When gaseous TiCp(OMe)2 (name: (cyclopentadienyl)dimethoxotitanium) is calculated with binary-encounter-Bethe (BEB) theory on Hartree-Fock orbitals with an ωB97M-V threshold (remark: not checked against measurements; Hartree-Fock's electronic state may differ from DFT's), the electron-impact total ionization cross section (TICS) at 8 eV is 0.435 Å², the electron-impact total ionization cross section (TICS) at 10 eV is 1.16 Å², the electron-impact total ionization cross section (TICS) at 12 eV is 2.15 Å², the electron-impact total ionization cross section (TICS) at 15 eV is 4.14 Å², the electron-impact total ionization cross section (TICS) at 20 eV is 8.57 Å² and the electron-impact total ionization cross section (TICS) at 30 eV is 15.5 Å².

We ran binary-encounter-Bethe (BEB) theory on Hartree-Fock orbitals with an ωB97M-V threshold on gaseous HfF(NMe2) (name: (dimethylamido)fluorohafnium) (remark: not checked against measurements; Hartree-Fock's electronic state may differ from DFT's) and found that its electron-impact total ionization cross section (TICS) at 8 eV is 0.594 Å², its electron-impact total ionization cross section (TICS) at 10 eV is 1.55 Å², its electron-impact total ionization cross section (TICS) at 12 eV is 2.52 Å², its electron-impact total ionization cross section (TICS) at 15 eV is 3.79 Å², its electron-impact total ionization cross section (TICS) at 20 eV is 6.20 Å² and its electron-impact total ionization cross section (TICS) at 30 eV is 9.80 Å².

We ran binary-encounter-Bethe (BEB) theory on Hartree-Fock orbitals with an ωB97M-V threshold on gaseous Ir(CO)(CNMe) (name: carbonyl(methyl isocyanide)iridium) (remark: not checked against measurements; Hartree-Fock's electronic state may differ from DFT's) and found that its electron-impact total ionization cross section (TICS) at 8 eV is 0.0952 Å², its electron-impact total ionization cross section (TICS) at 10 eV is 0.698 Å², its electron-impact total ionization cross section (TICS) at 12 eV is 1.81 Å², its electron-impact total ionization cross section (TICS) at 15 eV is 3.41 Å², its electron-impact total ionization cross section (TICS) at 20 eV is 6.23 Å² and its electron-impact total ionization cross section (TICS) at 30 eV is 10.7 Å².

We ran binary-encounter-Bethe (BEB) theory on Hartree-Fock orbitals with an ωB97M-V threshold on gaseous W(OH)3 (name: trihydroxotungsten) (remark: not checked against measurements; Hartree-Fock's electronic state may differ from DFT's; a ground state's spin is unsure) and found that its electron-impact total ionization cross section (TICS) at 8 eV is 0.0541 Å², its electron-impact total ionization cross section (TICS) at 10 eV is 0.418 Å², its electron-impact total ionization cross section (TICS) at 12 eV is 0.873 Å², its electron-impact total ionization cross section (TICS) at 15 eV is 1.69 Å², its electron-impact total ionization cross section (TICS) at 20 eV is 3.71 Å² and its electron-impact total ionization cross section (TICS) at 30 eV is 6.79 Å².

When gaseous Sn(iPr)(NMe2)3 (name: tris(dimethylamido)(isopropyl)tin) is calculated with binary-encounter-Bethe (BEB) theory on Hartree-Fock orbitals with an ωB97M-V threshold (remark: not checked against measurements), the electron-impact total ionization cross section (TICS) at 8 eV is 0.231 Å², the electron-impact total ionization cross section (TICS) at 10 eV is 1.17 Å², the electron-impact total ionization cross section (TICS) at 12 eV is 2.40 Å², the electron-impact total ionization cross section (TICS) at 15 eV is 5.18 Å², the electron-impact total ionization cross section (TICS) at 20 eV is 12.6 Å² and the electron-impact total ionization cross section (TICS) at 30 eV is 23.9 Å².

We ran binary-encounter-Bethe (BEB) theory on Hartree-Fock orbitals with an ωB97M-V threshold on gaseous VCp2 (name: bis(cyclopentadienyl)vanadium) (remark: not checked against measurements; Hartree-Fock's electronic state may differ from DFT's) and found that its electron-impact total ionization cross section (TICS) at 8 eV is 0.464 Å², its electron-impact total ionization cross section (TICS) at 10 eV is 1.66 Å², its electron-impact total ionization cross section (TICS) at 12 eV is 3.38 Å², its electron-impact total ionization cross section (TICS) at 15 eV is 5.82 Å², its electron-impact total ionization cross section (TICS) at 20 eV is 10.9 Å² and its electron-impact total ionization cross section (TICS) at 30 eV is 18.5 Å².

We ran binary-encounter-Bethe (BEB) theory on Hartree-Fock orbitals with an ωB97M-V threshold on gaseous LuI2 (name: lutetium diiodide) (remark: not checked against measurements; Hartree-Fock's electronic state may differ from DFT's) and found that its electron-impact total ionization cross section (TICS) at 8 eV is 0.197 Å², its electron-impact total ionization cross section (TICS) at 10 eV is 0.539 Å², its electron-impact total ionization cross section (TICS) at 12 eV is 2.23 Å², its electron-impact total ionization cross section (TICS) at 15 eV is 5.36 Å², its electron-impact total ionization cross section (TICS) at 20 eV is 9.08 Å² and its electron-impact total ionization cross section (TICS) at 30 eV is 12.8 Å².

We ran binary-encounter-Bethe (BEB) theory on Hartree-Fock orbitals with an ωB97M-V threshold on gaseous Fe(CO)2(NO) (name: dicarbonyl(nitrosyl)iron) (remark: not checked against measurements; its ionization threshold is unsure; Hartree-Fock's electronic state may differ from DFT's; spin-contaminated) and found that its electron-impact total ionization cross section (TICS) at 8 eV is 0.0320 Å², its electron-impact total ionization cross section (TICS) at 10 eV is 0.223 Å², its electron-impact total ionization cross section (TICS) at 12 eV is 0.537 Å², its electron-impact total ionization cross section (TICS) at 15 eV is 1.09 Å², its electron-impact total ionization cross section (TICS) at 20 eV is 2.37 Å² and its electron-impact total ionization cross section (TICS) at 30 eV is 5.46 Å².

When gaseous Mo(NtBu)2(NMe2) (name: bis(tert-butylimido)(dimethylamido)molybdenum) is calculated with binary-encounter-Bethe (BEB) theory on Hartree-Fock orbitals with an ωB97M-V threshold (remark: not checked against measurements; Hartree-Fock's electronic state may differ from DFT's), the electron-impact total ionization cross section (TICS) at 8 eV is 0.161 Å², the electron-impact total ionization cross section (TICS) at 10 eV is 0.592 Å², the electron-impact total ionization cross section (TICS) at 12 eV is 1.62 Å², the electron-impact total ionization cross section (TICS) at 15 eV is 4.44 Å², the electron-impact total ionization cross section (TICS) at 20 eV is 12.3 Å² and the electron-impact total ionization cross section (TICS) at 30 eV is 24.1 Å².

We ran binary-encounter-Bethe (BEB) theory on Hartree-Fock orbitals with an ωB97M-V threshold on gaseous Mo(NtBu)Me (name: (tert-butylimido)(methyl)molybdenum) (remark: not checked against measurements; Hartree-Fock's electronic state may differ from DFT's) and found that its electron-impact total ionization cross section (TICS) at 8 eV is 0.118 Å², its electron-impact total ionization cross section (TICS) at 10 eV is 0.541 Å², its electron-impact total ionization cross section (TICS) at 12 eV is 1.36 Å², its electron-impact total ionization cross section (TICS) at 15 eV is 3.31 Å², its electron-impact total ionization cross section (TICS) at 20 eV is 7.87 Å² and its electron-impact total ionization cross section (TICS) at 30 eV is 14.3 Å².

We ran binary-encounter-Bethe (BEB) theory on Hartree-Fock orbitals with an ωB97M-V threshold on gaseous Co(CO)(NO) (name: carbonyl(nitrosyl)cobalt) (remark: not checked against measurements; its ionization threshold is unsure; Hartree-Fock's electronic state may differ from DFT's; spin-contaminated) and found that its electron-impact total ionization cross section (TICS) at 8 eV is 0.0400 Å², its electron-impact total ionization cross section (TICS) at 10 eV is 0.222 Å², its electron-impact total ionization cross section (TICS) at 12 eV is 0.547 Å², its electron-impact total ionization cross section (TICS) at 15 eV is 1.01 Å², its electron-impact total ionization cross section (TICS) at 20 eV is 2.12 Å² and its electron-impact total ionization cross section (TICS) at 30 eV is 4.41 Å².

When gaseous Si(SiCl3) (name: (trichlorosilyl)silicon) is calculated with binary-encounter-Bethe (BEB) theory on Hartree-Fock orbitals with an ωB97M-V threshold (remark: not checked against measurements), the electron-impact total ionization cross section (TICS) at 8 eV is 0.0768 Å², the electron-impact total ionization cross section (TICS) at 10 eV is 0.564 Å², the electron-impact total ionization cross section (TICS) at 12 eV is 1.34 Å², the electron-impact total ionization cross section (TICS) at 15 eV is 3.08 Å², the electron-impact total ionization cross section (TICS) at 20 eV is 6.86 Å² and the electron-impact total ionization cross section (TICS) at 30 eV is 11.7 Å².

When gaseous SiMe(NC4H8) (name: methyl(pyrrolidino)silicon) is calculated with binary-encounter-Bethe (BEB) theory on Hartree-Fock orbitals with an ωB97M-V threshold (remark: not checked against measurements), the electron-impact total ionization cross section (TICS) at 8 eV is 0.0358 Å², the electron-impact total ionization cross section (TICS) at 10 eV is 0.714 Å², the electron-impact total ionization cross section (TICS) at 12 eV is 1.56 Å², the electron-impact total ionization cross section (TICS) at 15 eV is 3.22 Å², the electron-impact total ionization cross section (TICS) at 20 eV is 7.17 Å² and the electron-impact total ionization cross section (TICS) at 30 eV is 12.9 Å².

When gaseous MoCp2Br (name: bromobis(cyclopentadienyl)molybdenum) is calculated with binary-encounter-Bethe (BEB) theory on Hartree-Fock orbitals with an ωB97M-V threshold (remark: not checked against measurements; its ionization threshold is unsure; Hartree-Fock's electronic state may differ from DFT's), the electron-impact total ionization cross section (TICS) at 8 eV is 0.512 Å², the electron-impact total ionization cross section (TICS) at 10 eV is 1.52 Å², the electron-impact total ionization cross section (TICS) at 12 eV is 3.77 Å², the electron-impact total ionization cross section (TICS) at 15 eV is 7.36 Å², the electron-impact total ionization cross section (TICS) at 20 eV is 13.7 Å² and the electron-impact total ionization cross section (TICS) at 30 eV is 22.7 Å².

When gaseous Ta(NtBu)(NH2)2 (name: diamido(tert-butylimido)tantalum) is calculated with binary-encounter-Bethe (BEB) theory on Hartree-Fock orbitals with an ωB97M-V threshold (remark: not checked against measurements; Hartree-Fock's electronic state may differ from DFT's), the electron-impact total ionization cross section (TICS) at 8 eV is 0.212 Å², the electron-impact total ionization cross section (TICS) at 10 eV is 0.706 Å², the electron-impact total ionization cross section (TICS) at 12 eV is 1.71 Å², the electron-impact total ionization cross section (TICS) at 15 eV is 4.00 Å², the electron-impact total ionization cross section (TICS) at 20 eV is 8.94 Å² and the electron-impact total ionization cross section (TICS) at 30 eV is 16.0 Å².

When gaseous SnH2(NMe3) (name: dihydrido(trimethylamine)tin) is calculated with binary-encounter-Bethe (BEB) theory on Hartree-Fock orbitals with an ωB97M-V threshold (remark: not checked against measurements), the electron-impact total ionization cross section (TICS) at 8 eV is 0.253 Å², the electron-impact total ionization cross section (TICS) at 10 eV is 1.20 Å², the electron-impact total ionization cross section (TICS) at 12 eV is 2.33 Å², the electron-impact total ionization cross section (TICS) at 15 eV is 4.00 Å², the electron-impact total ionization cross section (TICS) at 20 eV is 7.32 Å² and the electron-impact total ionization cross section (TICS) at 30 eV is 12.0 Å².